Computed values

sodium gold indium phosphide Na2AuInP2 (P-4m2, tetragonal) / MS2 / cell volume per atom 21 Å^3/atom